Relaxed structures from a DFT study of W at the coincidence interface of Ir(111) with N-terminated TiN(111)

They can include metastable forms and reference structures, such as a clean host or a free molecule. Learned potentials proposed many of the starting structures, and made any amorphous part.

A slab (Ir93N52Ti39W), relaxed in r2SCAN with the first 42 atoms held:
185
Lattice="10.8748 0 0 -5.4374 9.4178 0 0 0 32.82" pbc="T T F"
Ti 7.55 0.943 12.436
Ti 2.505 2.425 12.401
Ti 5.468 3.04 12.425
Ti 3.389 5.272 12.439
Ti 1.255 7.512 12.445
Ti 4.16 8.182 12.442
Ti -3.866 8.955 12.449
Ti 4.538 0.226 12.466
Ti -0.409 1.743 12.467
Ti 8.428 3.881 12.514
Ti 0.479 4.67 12.451
Ti 6.262 5.952 12.511
Ti -1.74 6.808 12.533
N 2.851 0.74 13.329
N 0.884 2.955 13.33
N 3.794 3.553 13.324
N 10.812 0.065 13.394
N 5.825 1.366 13.387
N 6.695 4.219 13.409
N -1.159 5.136 13.415
N 1.765 5.807 13.392
N 4.616 6.474 13.442
N -3.465 7.292 13.416
N -0.461 7.974 13.44
N 8.801 2.199 13.454
N 2.506 8.688 13.609
Ir -0.15 0.739 15.307
Ir 2.589 0.84 15.314
Ir 7.947 0.832 15.347
Ir 5.299 0.951 15.302
Ir -1.645 3.09 15.284
Ir 1.109 3.146 15.314
Ir 3.842 3.274 15.309
Ir 6.533 3.368 15.304
Ir -0.319 5.431 15.304
Ir 2.393 5.567 15.305
Ir 5.172 5.687 15.282
Ir -4.112 7.881 15.308
Ir -1.414 7.909 15.284
Ir 1.184 7.924 15.351
Ir 3.858 7.929 15.352
Ir -2.922 5.562 15.462
W 4.188 1.925 5.495
N 2.977 0.764 6.283
N 5.799 1.457 6.28
N 3.789 3.556 6.281
N 0.01 0.013 6.496
N 8.76 2.178 6.495
N 0.846 2.895 6.495
N 6.691 4.335 6.506
N -1.255 5.07 6.492
N 1.683 5.77 6.488
N 4.619 6.502 6.498
N -3.328 7.256 6.501
N -0.422 7.971 6.505
N 2.494 8.689 6.494
Ti 9.192 0.485 7.27
Ti 1.195 1.219 7.287
Ti 7.147 2.687 7.295
Ti -0.852 3.386 7.274
Ti 2.048 4.122 7.279
Ti 5.065 4.887 7.309
Ti -2.911 5.553 7.282
Ti 0.002 6.253 7.274
Ti 2.937 6.994 7.266
Ti 5.87 7.738 7.278
Ti -2.078 8.385 7.305
Ti 0.863 9.102 7.308
Ti 4.189 1.92 7.838
N 7.513 0.964 8.735
N -0.414 1.683 8.725
N 8.373 3.858 8.741
N 0.422 4.599 8.729
N 3.358 5.288 8.724
N 6.269 6.029 8.743
N -1.686 6.759 8.746
N 1.262 7.49 8.728
N 4.182 8.206 8.748
N -3.754 8.938 8.738
N 4.601 0.214 8.782
N 2.498 2.416 8.774
N 5.46 3.136 8.784
Ti 10.83 0.012 9.918
Ti 2.881 0.663 9.949
Ti 8.793 2.158 9.929
Ti 0.872 2.904 9.89
Ti 3.768 3.672 9.943
Ti 6.675 4.291 9.932
Ti -1.253 5.076 9.921
Ti 1.695 5.845 9.906
Ti 4.605 6.551 9.928
Ti -3.386 7.209 9.937
Ti -0.426 7.99 9.938
Ti 2.525 8.685 9.924
Ti 5.906 1.395 9.971
N 9.2 0.479 11.137
N 1.223 1.212 11.096
N 4.181 1.912 11.099
N 7.135 2.636 11.136
N -0.847 3.389 11.104
N 2.092 4.122 11.091
N 5.034 4.836 11.122
N -2.919 5.555 11.146
N 0.017 6.278 11.116
N 2.93 7.011 11.133
N 5.835 7.726 11.123
N -2.108 8.425 11.132
N 0.849 9.151 11.153
Ir 1.195 0.068 17.503
Ir 3.9 0.08 17.517
Ir 6.59 0.083 17.528
Ir 9.326 0.065 17.526
Ir -0.204 2.395 17.506
Ir 2.516 2.422 17.495
Ir 7.919 2.41 17.497
Ir 5.213 2.457 17.502
Ir -1.571 4.728 17.541
Ir 1.133 4.747 17.504
Ir 3.848 4.792 17.509
Ir 6.552 4.807 17.538
Ir -2.876 7.149 17.546
Ir -0.175 7.115 17.513
Ir 2.506 7.119 17.532
Ir 5.237 7.163 17.498
Ir 1.155 1.639 19.725
Ir 3.872 1.648 19.742
Ir 6.59 1.648 19.716
Ir 9.308 1.635 19.722
Ir -0.211 3.989 19.729
Ir 2.509 3.989 19.735
Ir 5.233 3.999 19.744
Ir 7.947 3.99 19.732
Ir -1.569 6.345 19.749
Ir 1.157 6.34 19.734
Ir 6.587 6.347 19.732
Ir 3.87 6.352 19.734
Ir -2.921 8.695 19.74
Ir -0.19 8.71 19.741
Ir 2.518 8.701 19.722
Ir 5.238 8.702 19.714
Ir -4.279 7.923 21.947
Ir -0.211 0.856 21.95
Ir 2.511 0.863 21.963
Ir 5.241 0.855 21.958
Ir 7.954 0.855 21.954
Ir -1.57 3.206 21.957
Ir 1.162 3.208 21.956
Ir 3.873 3.203 21.972
Ir 6.579 3.214 21.953
Ir -2.923 5.563 21.962
Ir -0.201 5.552 21.963
Ir 2.513 5.571 21.967
Ir 5.234 5.566 21.972
Ir -1.565 7.913 21.977
Ir 1.164 7.922 21.963
Ir 3.877 7.911 21.953
Ir 1.131 0.069 24.147
Ir 3.89 0.073 24.145
Ir 1.173 4.788 24.148
Ir -2.928 7.134 24.139
Ir -0.193 7.144 24.143
Ir 6.607 0.081 24.16
Ir 9.311 0.076 24.175
Ir -0.239 2.407 24.19
Ir 2.53 2.434 24.16
Ir 7.951 2.424 24.18
Ir 5.227 2.469 24.198
Ir -1.581 4.761 24.153
Ir 3.878 4.784 24.2
Ir 6.54 4.776 24.197
Ir 2.549 7.111 24.194
Ir 5.206 7.096 24.19
Ir 1.174 1.603 26.3
Ir 3.844 1.608 26.306
Ir 6.616 1.67 26.287
Ir 2.384 3.919 26.294
Ir -0.228 4.032 26.299
Ir 7.921 3.961 26.29
Ir -1.551 6.348 26.324
Ir 1.112 6.34 26.304
Ir 6.705 6.419 26.292
Ir -2.916 8.714 26.327
Ir -0.169 8.722 26.328
Ir 2.553 8.71 26.286
Ir 5.189 8.696 26.289

A slab (Ir93N52Ti39W), relaxed in r2SCAN with the first 42 atoms held:
185
Lattice="10.8748 0 0 -5.4374 9.4178 0 0 0 32.82" pbc="T T F"
Ti 7.55 0.943 12.436
Ti 2.505 2.425 12.401
Ti 5.468 3.04 12.425
Ti 3.389 5.272 12.439
Ti 1.255 7.512 12.445
Ti 4.16 8.182 12.442
Ti -3.866 8.955 12.449
Ti 4.538 0.226 12.466
Ti -0.409 1.743 12.467
Ti 8.428 3.881 12.514
Ti 0.479 4.67 12.451
Ti 6.262 5.952 12.511
Ti -1.74 6.808 12.533
N 2.851 0.74 13.329
N 0.884 2.955 13.33
N 3.794 3.553 13.324
N 10.812 0.065 13.394
N 5.825 1.366 13.387
N 6.695 4.219 13.409
N -1.159 5.136 13.415
N 1.765 5.807 13.392
N 4.616 6.474 13.442
N -3.465 7.292 13.416
N -0.461 7.974 13.44
N 8.801 2.199 13.454
N 2.506 8.688 13.609
Ir -0.15 0.739 15.307
Ir 2.589 0.84 15.314
Ir 7.947 0.832 15.347
Ir 5.299 0.951 15.302
Ir -1.645 3.09 15.284
Ir 1.109 3.146 15.314
Ir 3.842 3.274 15.309
Ir 6.533 3.368 15.304
Ir -0.319 5.431 15.304
Ir 2.393 5.567 15.305
Ir 5.172 5.687 15.282
Ir -4.112 7.881 15.308
Ir -1.414 7.909 15.284
Ir 1.184 7.924 15.351
Ir 3.858 7.929 15.352
Ir -2.922 5.562 15.462
W 5.453 3.135 5.527
N 5.849 1.505 6.303
N 3.846 3.607 6.305
N 6.647 4.3 6.315
N 0.002 0 6.48
N 2.946 0.729 6.534
N 8.765 2.187 6.542
N 0.861 2.913 6.483
N -1.272 5.073 6.495
N 1.685 5.78 6.486
N 4.61 6.503 6.541
N -3.347 7.215 6.498
N -0.409 7.976 6.493
N 2.492 8.708 6.486
Ti 1.235 1.212 7.249
Ti 9.208 0.465 7.257
Ti -0.811 3.398 7.261
Ti 2.094 4.105 7.274
Ti -2.911 5.553 7.304
Ti 0.009 6.27 7.251
Ti 2.901 7.023 7.253
Ti 5.879 7.755 7.268
Ti -2.083 8.41 7.264
Ti 0.83 9.166 7.289
Ti 4.08 1.818 7.515
Ti 7.251 2.616 7.543
Ti 4.992 4.991 7.529
N 4.609 0.231 8.739
N 7.523 0.96 8.745
N 2.516 2.421 8.732
N 0.414 4.591 8.739
N 3.354 5.305 8.739
N 1.263 7.48 8.736
N -0.4 1.692 8.759
N 5.451 3.132 8.8
N 8.368 3.875 8.756
N 6.281 6.024 8.759
N -1.683 6.763 8.755
N 4.176 8.225 8.765
N -3.778 8.913 8.768
Ti 10.839 0.027 9.913
Ti 2.911 0.687 9.903
Ti 0.868 2.892 9.872
Ti 3.812 3.611 9.937
Ti -1.25 5.046 9.913
Ti 1.723 5.824 9.89
Ti 4.6 6.556 9.938
Ti -3.387 7.222 9.925
Ti -0.432 7.96 9.912
Ti 2.506 8.731 9.903
Ti 5.851 1.429 9.956
Ti 8.78 2.174 9.954
Ti 6.689 4.31 9.984
N 9.201 0.473 11.146
N 1.232 1.21 11.09
N 4.174 1.905 11.094
N 7.129 2.631 11.143
N -0.825 3.394 11.12
N 2.1 4.115 11.073
N 5.025 4.831 11.126
N 0.021 6.288 11.108
N 2.924 7.02 11.135
N 5.833 7.738 11.134
N -2.103 8.428 11.12
N 0.839 9.157 11.134
N -2.92 5.552 11.154
Ir 1.193 0.066 17.503
Ir 3.9 0.079 17.517
Ir 6.588 0.082 17.528
Ir 9.324 0.063 17.526
Ir -0.205 2.393 17.505
Ir 2.515 2.42 17.496
Ir 7.918 2.408 17.497
Ir 5.211 2.455 17.503
Ir -1.573 4.727 17.542
Ir 1.132 4.745 17.503
Ir 3.847 4.79 17.509
Ir 6.551 4.806 17.538
Ir -2.877 7.148 17.545
Ir -0.176 7.113 17.513
Ir 2.505 7.117 17.532
Ir 5.236 7.162 17.499
Ir 1.153 1.636 19.725
Ir 3.87 1.645 19.742
Ir 6.589 1.645 19.716
Ir 9.306 1.631 19.722
Ir -0.213 3.985 19.728
Ir 2.507 3.987 19.735
Ir 5.232 3.996 19.744
Ir 7.946 3.988 19.732
Ir -1.571 6.342 19.748
Ir 1.156 6.337 19.734
Ir 3.868 6.349 19.734
Ir 6.585 6.345 19.731
Ir -2.923 8.692 19.74
Ir -0.192 8.707 19.741
Ir 2.516 8.698 19.721
Ir 5.236 8.699 19.714
Ir -0.213 0.851 21.95
Ir -4.281 7.92 21.947
Ir 2.508 0.86 21.963
Ir 5.239 0.851 21.958
Ir 7.951 0.851 21.954
Ir -1.573 3.202 21.956
Ir 1.159 3.204 21.955
Ir 3.871 3.199 21.971
Ir 6.577 3.21 21.953
Ir -0.204 5.548 21.962
Ir -2.926 5.559 21.962
Ir 2.51 5.567 21.967
Ir 5.232 5.562 21.972
Ir -1.567 7.91 21.976
Ir 1.161 7.919 21.963
Ir 3.875 7.907 21.953
Ir 1.129 0.064 24.146
Ir 3.887 0.068 24.145
Ir 1.17 4.783 24.147
Ir -2.93 7.13 24.139
Ir -0.196 7.139 24.143
Ir 6.604 0.076 24.16
Ir 9.308 0.071 24.175
Ir -0.242 2.403 24.189
Ir 2.527 2.43 24.16
Ir 7.948 2.419 24.179
Ir 5.224 2.465 24.197
Ir -1.583 4.757 24.153
Ir 3.875 4.78 24.199
Ir 6.537 4.771 24.197
Ir 2.546 7.106 24.193
Ir 5.202 7.092 24.191
Ir 1.17 1.599 26.299
Ir 3.84 1.604 26.306
Ir 6.613 1.667 26.286
Ir 2.381 3.915 26.294
Ir -0.231 4.027 26.299
Ir 7.919 3.957 26.29
Ir -1.554 6.344 26.324
Ir 1.108 6.336 26.303
Ir 6.702 6.415 26.292
Ir -2.919 8.71 26.327
Ir -0.172 8.718 26.328
Ir 2.55 8.705 26.285
Ir 5.187 8.693 26.289

A slab (Ir92N52Ti39W), relaxed in r2SCAN with the first 42 atoms held:
184
Lattice="10.8748 0 0 -5.4374 9.4178 0 0 0 32.82" pbc="T T F"
Ti 7.55 0.943 12.436
Ti 2.505 2.425 12.401
Ti 5.468 3.04 12.425
Ti 3.389 5.272 12.439
Ti 1.255 7.512 12.445
Ti 4.16 8.182 12.442
Ti -3.866 8.955 12.449
Ti 4.538 0.226 12.466
Ti -0.409 1.743 12.467
Ti 8.428 3.881 12.514
Ti 0.479 4.67 12.451
Ti 6.262 5.952 12.511
Ti -1.74 6.808 12.533
N 2.851 0.74 13.329
N 0.884 2.955 13.33
N 3.794 3.553 13.324
N 10.812 0.065 13.394
N 5.825 1.366 13.387
N 6.695 4.219 13.409
N -1.159 5.136 13.415
N 1.765 5.807 13.392
N 4.616 6.474 13.442
N -3.465 7.292 13.416
N -0.461 7.974 13.44
N 8.801 2.199 13.454
N 2.506 8.688 13.609
Ir -0.15 0.739 15.307
Ir 2.589 0.84 15.314
Ir 7.947 0.832 15.347
Ir 5.299 0.951 15.302
Ir -1.645 3.09 15.284
Ir 1.109 3.146 15.314
Ir 3.842 3.274 15.309
Ir 6.533 3.368 15.304
Ir -0.319 5.431 15.304
Ir 2.393 5.567 15.305
Ir 5.172 5.687 15.282
Ir -4.112 7.881 15.308
Ir -1.414 7.909 15.284
Ir 1.184 7.924 15.351
Ir 3.858 7.929 15.352
Ir -2.922 5.562 15.462
N 2.925 0.715 6.503
N 5.857 1.442 6.509
N 8.781 2.174 6.516
N 0.832 2.898 6.504
N 3.768 3.619 6.5
N 6.696 4.344 6.517
N -1.258 5.071 6.519
N 1.672 5.795 6.51
N 4.605 6.518 6.514
N -3.347 7.238 6.519
N -0.422 7.961 6.518
N 2.509 8.69 6.512
N 5.435 9.414 6.511
Ti 1.253 1.207 7.239
Ti 4.18 1.926 7.234
Ti 2.093 4.101 7.236
Ti 5.021 4.828 7.249
Ti 2.932 7 7.25
Ti 9.198 0.483 7.252
Ti 7.104 2.653 7.256
Ti -0.841 3.379 7.256
Ti -2.928 5.551 7.268
Ti 0.001 6.269 7.261
Ti 5.859 7.729 7.259
Ti -2.091 8.445 7.256
Ti 0.834 9.168 7.252
N 4.594 0.233 8.787
N 7.529 0.962 8.792
N -0.42 1.693 8.787
N 2.508 2.411 8.777
N 5.444 3.137 8.788
N 8.367 3.868 8.808
N 0.41 4.591 8.793
N 3.35 5.306 8.782
N 6.28 6.029 8.807
N -1.681 6.755 8.811
N 1.252 7.483 8.793
N 4.182 8.206 8.791
N -3.767 8.923 8.794
Ti 10.839 0.026 9.908
Ti 2.919 0.706 9.874
Ti 5.849 1.399 9.902
Ti 8.75 2.167 9.926
Ti 0.819 2.911 9.878
Ti 3.782 3.62 9.864
Ti 6.695 4.334 9.919
Ti -1.253 5.077 9.928
Ti 1.712 5.805 9.905
Ti 4.616 6.544 9.922
Ti -3.356 7.244 9.927
Ti -0.401 7.939 9.932
Ti 2.511 8.685 9.914
N 9.194 0.479 11.139
N 1.239 1.211 11.084
N 4.182 1.914 11.078
N 7.115 2.634 11.123
N -0.84 3.385 11.118
N 2.102 4.109 11.08
N 5.027 4.821 11.108
N 0.013 6.288 11.13
N 2.932 7.006 11.136
N 5.836 7.729 11.127
N -2.101 8.445 11.119
N 0.84 9.166 11.138
N -2.93 5.551 11.16
Ir 1.197 0.066 17.504
Ir 3.902 0.078 17.514
Ir 6.591 0.083 17.532
Ir 9.327 0.064 17.525
Ir -0.204 2.394 17.508
Ir 2.517 2.42 17.496
Ir 7.918 2.411 17.496
Ir 5.215 2.457 17.499
Ir -1.571 4.729 17.543
Ir 1.134 4.745 17.505
Ir 3.85 4.791 17.509
Ir 6.553 4.806 17.54
Ir -2.875 7.149 17.548
Ir -0.175 7.115 17.511
Ir 2.509 7.119 17.528
Ir 5.239 7.162 17.501
Ir 1.156 1.636 19.731
Ir 6.591 1.642 19.721
Ir 9.317 1.637 19.707
Ir 3.866 1.652 19.723
Ir -0.211 3.987 19.733
Ir 2.509 3.987 19.737
Ir 5.234 3.994 19.744
Ir 7.948 3.986 19.734
Ir 1.159 6.328 19.715
Ir 6.588 6.346 19.734
Ir 3.869 6.352 19.734
Ir -2.917 8.695 19.743
Ir -0.187 8.707 19.741
Ir 2.516 8.701 19.725
Ir 5.237 8.702 19.715
Ir -1.565 6.344 19.751
Ir 5.252 0.846 21.966
Ir 7.951 0.85 21.964
Ir -0.211 0.853 21.954
Ir 2.513 0.859 21.969
Ir -1.571 3.202 21.961
Ir 1.162 3.204 21.961
Ir 3.873 3.197 21.971
Ir 6.58 3.21 21.952
Ir -2.92 5.56 21.968
Ir -0.201 5.551 21.968
Ir 2.511 5.569 21.967
Ir 5.23 5.56 21.974
Ir -4.276 7.924 21.954
Ir -1.559 7.914 21.977
Ir 1.164 7.931 21.97
Ir 3.876 7.908 21.952
Ir 3.918 0.072 24.148
Ir 1.178 4.788 24.15
Ir -2.916 7.136 24.142
Ir -0.176 7.159 24.145
Ir 1.134 0.067 24.151
Ir 9.299 0.069 24.169
Ir -0.243 2.401 24.192
Ir 2.537 2.431 24.161
Ir 5.239 2.434 24.174
Ir 7.942 2.41 24.175
Ir -1.578 4.758 24.156
Ir 3.881 4.782 24.206
Ir 6.537 4.765 24.193
Ir 2.529 7.131 24.171
Ir 5.199 7.094 24.187
W 6.615 0.08 24.252
Ir 1.18 1.6 26.295
Ir 3.849 1.605 26.309
Ir 6.587 1.665 26.311
Ir 2.389 3.918 26.29
Ir -0.225 4.032 26.294
Ir 7.939 3.974 26.279
Ir -1.558 6.337 26.324
Ir 1.115 6.34 26.307
Ir 6.703 6.415 26.282
Ir -2.925 8.707 26.326
Ir 2.536 8.681 26.309
Ir 5.214 8.701 26.279
Ir -0.159 8.724 26.358

A slab (Ir92N52Ti39W), relaxed in r2SCAN with the first 42 atoms held:
184
Lattice="10.8748 0 0 -5.4374 9.4178 0 0 0 32.82" pbc="T T F"
Ti 7.55 0.943 12.436
Ti 2.505 2.425 12.401
Ti 5.468 3.04 12.425
Ti 3.389 5.272 12.439
Ti 1.255 7.512 12.445
Ti 4.16 8.182 12.442
Ti -3.866 8.955 12.449
Ti 4.538 0.226 12.466
Ti -0.409 1.743 12.467
Ti 8.428 3.881 12.514
Ti 0.479 4.67 12.451
Ti 6.262 5.952 12.511
Ti -1.74 6.808 12.533
N 2.851 0.74 13.329
N 0.884 2.955 13.33
N 3.794 3.553 13.324
N 10.812 0.065 13.394
N 5.825 1.366 13.387
N 6.695 4.219 13.409
N -1.159 5.136 13.415
N 1.765 5.807 13.392
N 4.616 6.474 13.442
N -3.465 7.292 13.416
N -0.461 7.974 13.44
N 8.801 2.199 13.454
N 2.506 8.688 13.609
Ir -0.15 0.739 15.307
Ir 2.589 0.84 15.314
Ir 7.947 0.832 15.347
Ir 5.299 0.951 15.302
Ir -1.645 3.09 15.284
Ir 1.109 3.146 15.314
Ir 3.842 3.274 15.309
Ir 6.533 3.368 15.304
Ir -0.319 5.431 15.304
Ir 2.393 5.567 15.305
Ir 5.172 5.687 15.282
Ir -4.112 7.881 15.308
Ir -1.414 7.909 15.284
Ir 1.184 7.924 15.351
Ir 3.858 7.929 15.352
Ir -2.922 5.562 15.462
N 2.925 0.715 6.503
N 5.857 1.442 6.509
N 8.781 2.174 6.516
N 0.832 2.898 6.504
N 3.768 3.619 6.5
N 6.696 4.344 6.516
N -1.258 5.071 6.519
N 1.671 5.795 6.51
N 4.605 6.517 6.514
N -3.347 7.237 6.519
N -0.422 7.96 6.517
N 2.509 8.69 6.511
N 5.435 9.414 6.511
Ti 1.254 1.207 7.239
Ti 4.18 1.926 7.234
Ti 2.093 4.101 7.235
Ti 5.021 4.828 7.249
Ti 2.932 7 7.25
Ti 9.198 0.482 7.252
Ti 7.104 2.653 7.256
Ti -0.841 3.379 7.256
Ti -2.928 5.551 7.268
Ti 0.001 6.269 7.261
Ti 5.859 7.729 7.259
Ti -2.091 8.445 7.256
Ti 0.835 9.168 7.251
N 4.594 0.233 8.786
N 7.529 0.961 8.791
N -0.42 1.693 8.786
N 2.508 2.41 8.777
N 5.445 3.137 8.788
N 8.366 3.868 8.808
N 0.41 4.591 8.793
N 3.35 5.306 8.782
N 6.28 6.029 8.807
N -1.681 6.755 8.811
N 1.252 7.483 8.793
N 4.181 8.205 8.791
N -3.766 8.923 8.793
Ti 10.839 0.026 9.909
Ti 2.919 0.706 9.874
Ti 5.849 1.399 9.901
Ti 8.75 2.166 9.926
Ti 0.819 2.911 9.877
Ti 3.781 3.62 9.865
Ti 6.695 4.333 9.918
Ti -1.253 5.076 9.928
Ti 1.712 5.804 9.904
Ti 4.616 6.543 9.922
Ti -3.356 7.245 9.926
Ti -0.401 7.939 9.932
Ti 2.511 8.685 9.913
N 9.194 0.479 11.138
N 1.239 1.211 11.084
N 4.182 1.914 11.077
N 7.115 2.635 11.124
N -0.839 3.384 11.118
N 2.102 4.108 11.08
N 5.027 4.821 11.108
N 0.013 6.287 11.129
N 2.932 7.006 11.136
N 5.836 7.729 11.127
N -2.101 8.445 11.119
N 0.84 9.166 11.138
N -2.929 5.551 11.16
Ir 1.196 0.066 17.502
Ir 3.902 0.079 17.513
Ir 6.589 0.082 17.528
Ir 9.327 0.065 17.539
Ir -0.204 2.395 17.503
Ir 2.516 2.42 17.495
Ir 7.92 2.41 17.496
Ir 5.214 2.455 17.501
Ir -1.571 4.728 17.543
Ir 1.135 4.744 17.503
Ir 3.849 4.79 17.508
Ir 6.551 4.805 17.538
Ir -2.874 7.147 17.547
Ir -0.175 7.112 17.514
Ir 2.506 7.115 17.532
Ir 5.24 7.161 17.499
Ir 1.158 1.637 19.723
Ir 3.872 1.646 19.74
Ir 6.59 1.646 19.714
Ir 9.31 1.635 19.723
Ir -0.208 3.989 19.729
Ir 2.51 3.987 19.736
Ir 5.235 3.996 19.744
Ir 7.947 3.99 19.733
Ir 1.157 6.336 19.736
Ir 3.872 6.348 19.732
Ir 6.591 6.343 19.734
Ir -2.916 8.692 19.74
Ir -0.192 8.707 19.741
Ir 2.52 8.699 19.718
Ir 5.241 8.7 19.713
Ir -1.568 6.341 19.757
Ir -0.209 0.854 21.948
Ir -1.569 3.189 21.937
Ir -4.288 7.929 21.924
Ir 1.177 7.926 21.937
Ir 5.242 0.849 21.96
Ir 2.511 0.857 21.965
Ir 7.955 0.853 21.953
Ir 1.158 3.207 21.96
Ir 3.874 3.199 21.972
Ir 6.584 3.213 21.955
Ir -2.922 5.56 21.972
Ir -0.199 5.551 21.969
Ir 2.512 5.569 21.973
Ir 5.24 5.564 21.975
Ir -1.562 7.909 21.981
Ir 3.881 7.911 21.953
Ir 1.133 0.055 24.141
Ir 3.89 0.075 24.147
Ir 6.607 0.063 24.149
Ir 9.314 0.075 24.185
Ir -0.246 2.41 24.182
Ir 2.524 2.426 24.167
Ir 7.955 2.422 24.173
Ir 5.232 2.46 24.196
Ir -1.579 4.78 24.204
Ir 1.183 4.784 24.164
Ir 3.878 4.789 24.195
Ir 6.535 4.77 24.222
Ir -2.912 7.117 24.174
Ir -0.203 7.13 24.173
Ir 2.546 7.12 24.173
Ir 5.222 7.106 24.167
Ir 1.165 1.594 26.305
Ir 3.853 1.608 26.311
Ir 6.608 1.668 26.297
Ir 2.39 3.901 26.307
Ir 7.902 3.943 26.304
Ir -0.219 4.036 26.319
Ir 1.131 6.323 26.325
W -1.53 6.376 26.288
Ir 6.735 6.369 26.322
Ir -2.894 8.715 26.345
Ir -0.198 8.704 26.338
Ir 2.551 8.719 26.284
Ir 5.2 8.704 26.29

A slab (Ir92N52Ti39W), relaxed in r2SCAN with the first 42 atoms held:
184
Lattice="10.8748 0 0 -5.4374 9.4178 0 0 0 32.82" pbc="T T F"
Ti 7.55 0.943 12.436
Ti 2.505 2.425 12.401
Ti 5.468 3.04 12.425
Ti 3.389 5.272 12.439
Ti 1.255 7.512 12.445
Ti 4.16 8.182 12.442
Ti -3.866 8.955 12.449
Ti 4.538 0.226 12.466
Ti -0.409 1.743 12.467
Ti 8.428 3.881 12.514
Ti 0.479 4.67 12.451
Ti 6.262 5.952 12.511
Ti -1.74 6.808 12.533
N 2.851 0.74 13.329
N 0.884 2.955 13.33
N 3.794 3.553 13.324
N 10.812 0.065 13.394
N 5.825 1.366 13.387
N 6.695 4.219 13.409
N -1.159 5.136 13.415
N 1.765 5.807 13.392
N 4.616 6.474 13.442
N -3.465 7.292 13.416
N -0.461 7.974 13.44
N 8.801 2.199 13.454
N 2.506 8.688 13.609
Ir -0.15 0.739 15.307
Ir 2.589 0.84 15.314
Ir 7.947 0.832 15.347
Ir 5.299 0.951 15.302
Ir -1.645 3.09 15.284
Ir 1.109 3.146 15.314
Ir 3.842 3.274 15.309
Ir 6.533 3.368 15.304
Ir -0.319 5.431 15.304
Ir 2.393 5.567 15.305
Ir 5.172 5.687 15.282
Ir -4.112 7.881 15.308
Ir -1.414 7.909 15.284
Ir 1.184 7.924 15.351
Ir 3.858 7.929 15.352
Ir -2.922 5.562 15.462
N 2.924 0.715 6.504
N 5.856 1.442 6.51
N 8.78 2.173 6.516
N 0.831 2.898 6.504
N 3.767 3.619 6.501
N 6.695 4.344 6.517
N -1.259 5.071 6.519
N 1.671 5.795 6.51
N 4.604 6.517 6.514
N -3.348 7.237 6.519
N -0.423 7.96 6.517
N 2.508 8.69 6.512
N 5.434 9.413 6.512
Ti 1.252 1.207 7.239
Ti 4.179 1.926 7.234
Ti 2.092 4.101 7.236
Ti 5.02 4.828 7.249
Ti 9.197 0.482 7.252
Ti 7.103 2.653 7.256
Ti -0.842 3.379 7.256
Ti -2.929 5.551 7.268
Ti 0 6.269 7.261
Ti 2.931 7 7.25
Ti 5.858 7.729 7.259
Ti -2.092 8.445 7.257
Ti 0.834 9.167 7.252
N 4.594 0.233 8.787
N 7.528 0.961 8.792
N -0.42 1.693 8.787
N 2.507 2.41 8.778
N 5.444 3.137 8.788
N 8.366 3.868 8.808
N 0.41 4.591 8.793
N 3.349 5.306 8.783
N 6.28 6.029 8.807
N -1.682 6.755 8.812
N 1.251 7.483 8.794
N 4.181 8.206 8.792
N -3.767 8.923 8.794
Ti 10.838 0.026 9.909
Ti 2.918 0.706 9.874
Ti 5.848 1.399 9.902
Ti 8.749 2.167 9.927
Ti 0.818 2.911 9.877
Ti 3.781 3.62 9.864
Ti 6.694 4.334 9.918
Ti -1.254 5.077 9.928
Ti 1.711 5.805 9.905
Ti 4.615 6.544 9.922
Ti -3.357 7.245 9.927
Ti -0.402 7.938 9.932
Ti 2.51 8.685 9.914
N 9.194 0.479 11.139
N 1.239 1.211 11.084
N 4.181 1.914 11.078
N 7.115 2.635 11.124
N -0.84 3.384 11.119
N 2.101 4.108 11.08
N 5.026 4.821 11.108
N 0.012 6.287 11.13
N 2.931 7.006 11.136
N 5.836 7.729 11.127
N -2.102 8.445 11.119
N 0.84 9.166 11.138
N -2.93 5.551 11.16
Ir 1.193 0.068 17.503
Ir 3.899 0.08 17.515
Ir 6.588 0.083 17.527
Ir 9.325 0.065 17.525
Ir -0.205 2.393 17.506
Ir 2.515 2.42 17.496
Ir 7.918 2.41 17.496
Ir 5.211 2.454 17.5
Ir -1.571 4.728 17.542
Ir 1.134 4.746 17.503
Ir 3.846 4.79 17.508
Ir -0.177 7.114 17.513
Ir 2.505 7.118 17.532
Ir -2.877 7.15 17.546
Ir 5.236 7.162 17.501
Ir 6.553 4.805 17.552
Ir 1.152 1.639 19.732
Ir 3.868 1.644 19.744
Ir 6.588 1.645 19.714
Ir 9.307 1.632 19.724
Ir -0.21 3.987 19.728
Ir 2.506 3.986 19.738
Ir 5.231 3.997 19.741
Ir 7.945 3.989 19.73
Ir -1.568 6.344 19.747
Ir 1.155 6.338 19.734
Ir 6.584 6.347 19.73
Ir 3.865 6.351 19.733
Ir -2.921 8.697 19.739
Ir -0.192 8.709 19.741
Ir 2.514 8.699 19.72
Ir 5.233 8.702 19.715
Ir -1.587 3.211 21.931
Ir -4.282 7.907 21.921
Ir -0.214 0.854 21.957
Ir 2.506 0.86 21.968
Ir 5.235 0.854 21.964
Ir 7.953 0.853 21.956
Ir 1.159 3.204 21.96
Ir 3.881 3.207 21.953
Ir 6.578 3.208 21.955
Ir -0.204 5.547 21.966
Ir -2.928 5.56 21.959
Ir 2.51 5.565 21.972
Ir 5.233 5.56 21.971
Ir -1.572 7.912 21.978
Ir 1.161 7.919 21.965
Ir 3.875 7.91 21.958
Ir -1.585 4.755 24.144
Ir -2.941 7.131 24.129
Ir -0.201 7.14 24.146
Ir 1.12 0.078 24.177
Ir 3.883 0.067 24.151
Ir 6.599 0.084 24.168
Ir 9.305 0.067 24.181
Ir -0.237 2.4 24.241
Ir 2.504 2.415 24.207
Ir 7.954 2.425 24.171
Ir 5.213 2.462 24.206
Ir 1.168 4.784 24.162
Ir 3.873 4.766 24.179
Ir 6.534 4.769 24.208
Ir 2.548 7.1 24.202
Ir 5.213 7.095 24.168
W 1.138 1.622 26.269
Ir 3.799 1.587 26.318
Ir 6.677 1.661 26.294
Ir 2.356 3.923 26.33
Ir -0.251 4.044 26.308
Ir 7.923 3.956 26.291
Ir -1.557 6.364 26.336
Ir 1.105 6.354 26.316
Ir 6.702 6.42 26.291
Ir -2.909 8.711 26.331
Ir -0.195 8.746 26.334
Ir 2.542 8.698 26.297
Ir 5.162 8.686 26.318
